HSE06-D3(BJ) predicts that the band of the rock of CH3 bonded to Si (the highest in wavenumber of 3 such; 2 modes per cell) at the reacting site after the step SiMe3(NMe2) → SiMe3* + NMe2* on bare MgO(100) (1.4 nm² cell) (remark: such values missed their lab check in r2SCAN+rVV10; the product may have lower forms) has a mean harmonic wavenumber weighted by IR intensity of 860 cm-1.
r²SCAN gives CoSi in P213, cubic (B20 structure, uniaxial tension along [111]) a lateral strain in the [2-1-1] direction at 1% elongation of -0.3 %, a lateral strain in the [2-1-1] direction at 2.5% elongation of -0.6 %, a lateral strain in the [2-1-1] direction at 5% elongation of -1.3 %, a lateral strain in the [2-1-1] direction at 7.5% elongation of -1.8 %, a lateral strain in the [2-1-1] direction at 10% elongation of -2.4 % and a lateral strain in the [2-1-1] direction at 12.5% elongation of -3.0 %.
r2SCAN+rVV10//rev-vdW-DF2 gives Hacac adsorbed on Al/Ru-terminated RuAl(110) (Hacac: acetylacetone (enol)) (remark: the same calculation in rev-vdW-DF2 missed its lab check on binding energies; the slab's lower magnetic state isn't used) a harmonic Gibbs free energy of adsorption at 10 Pa and 200 °C of -0.48 eV, a harmonic Gibbs free energy of adsorption at 10 Pa and 300 °C of -0.17 eV and a harmonic Gibbs free energy of adsorption at 10 Pa and 400 °C of 0.14 eV.
r²SCAN predicts that an O atom (bonded to 2 Ga and 1 Zn; 2.75 Å from the defect) at an O vacancy holding one H (charge -1; as H on metal; the missing O was bonded to 2 Ga and 1 Zn; nearest metals Ga at 1.5 Å, Ga at 1.7 Å, Zn at 2.3 Å, Ga at 3.2 Å and Ga at 3.3 Å) in amorphous indium gallium zinc oxide with an atomic ratio of In:Ga:Zn = 1:3:2 (remark: not checked against measurements; a learned potential made the glass; metals trap two of the electrons, and in HSE06 such forms are almost never as stable as charge +1; without the cell's charged background, about 0.2 eV higher per unit of positive charge; with the core hole its sign may differ) has an initial-state O 1s binding energy relative to the average for oxygen in the defect-free film of 0.35 eV and a change in the atom's initial-state O 1s binding energy on introducing the defect of 0.08 eV.
transition-state theory with Eckart tunneling on ωB97M-V//ωB97X-D3(BJ) gives the gas-phase reaction Ti(CH3)Cl3 + N2H4 → Ti(NH2NH)(CH3)Cl2 + HCl (remark: this method missed its lab check on rates) a log10 of the per-collision reaction probability at 100 °C in the high-pressure limit of -6.4, a log10 of the per-collision reaction probability at 200 °C in the high-pressure limit of -6.2, a log10 of the per-collision reaction probability at 300 °C in the high-pressure limit of -6.1 and a log10 of the per-collision reaction probability at 400 °C in the high-pressure limit of -5.9.
HSE06 on r2SCAN+rVV10 geometries predicts that wurtzite GaN with 8.33% Mg and 4.17% Ta on the cation sublattice (zero stress, one Ga42Mg4Ta2N48 SQS supercell, coherent switching path through the planar layered-hexagonal structure) has a calculated electronic band gap (at the transition state) of 2.7 eV.
transition-state theory on r2SCAN+rVV10 gives the ligand transfer F* + TiCl4 → Cl* + TiFCl3, which hands Cl to a top La atom (originally bonded to 9 F; already with 1 Cl in place of as many F) on LaF3(0001) (simulation cell with a 1.33 nm² cross-section parallel to the surface) (remark: this method missed its lab check on barriers; a lower path may exist; other bonds change too; the products lie above the transition state) a log10(k/s⁻¹) from the adsorbed state at 150 °C of 7.0, a log10(k/s⁻¹) from the adsorbed state at 250 °C of 8.0 and a log10(k/s⁻¹) from the adsorbed state at 350 °C of 8.7.
r2SCAN+rVV10 gives wurtzite AlN with As on 2.08% of the anion sites (stress-free, Al48N47As cell) (remark: this method missed its lab check) a squared thickness-mode coupling factor k_t² of 6.9 %.
DD-PBE0 on HSE06 geometries gives a F–N defect pair (F_O–N_O) in α-Al2O3 (charge -1, spin 1/2, about C1 symmetry, nucleus: F with 3 Al at 1.75 to 2.10 Å, part of the defect, 2.41 Å from the atom with the most spin) (remark: this charge is never the stable one) a ¹⁹F isotropic hyperfine interaction A_iso of 1898 MHz, an anisotropic hf coupling A_aniso of ¹⁹F (A∥ = A_iso + 2A_aniso) of 101 MHz and a spin density integrated over the atom's Voronoi cell of 0.153 electrons.
r2SCAN+rVV10 with HSE06 band edges gives a F atom occupying a Te lattice site (F_Te) in zinc-blende CdTe (remark: this method missed its lab check on levels) a ZPL for capture of a valence-band hole (initial charge state -1) of 0.86 eV, a reorganization energy for hole capture by the q = -1 defect of 0.42 eV and a crossing-point barrier for nonradiative multiphonon hole capture by the center in charge state -1 of 0.12 eV.
RPBE predicts that Ag-for-Al substitution at the Σ5 (310)[001] symmetric tilt grain boundary in RhAl of CsCl type (solute coverage of one atom per 0.84 nm²) (remark: not checked against measurements) has a change in Griffith work of interfacial separation per solute atom (Rice-Wang, negative if embrittling), solute kept at the site where cleavage finds it of -0.03 eV.
r2SCAN+rVV10 gives the RhAl/Al0.67Sc0.33N/RhAl stack in short circuit ((0001)-oriented wurtzite film, Rh-terminated (001) electrodes) (8 cation planes thick, ordered alloy with zigzag chains of the rarer cation, CsCl-type RhAl strained to fit the film, abrupt single-domain model, polarized from bottom to top, with one N moved from the film's outermost layer into the electrode at the bottom interface, one per 83 Å², neutral cell, planes counted from the interface that the polarization points away from) (remark: not checked against measurements; the electrode is strained by up to 5.3%) a cation ⟨q_Bader⟩ in cation layer 7 of 2.22 e and a cation ⟨q_Bader⟩ in cation layer 8 of 2.14 e.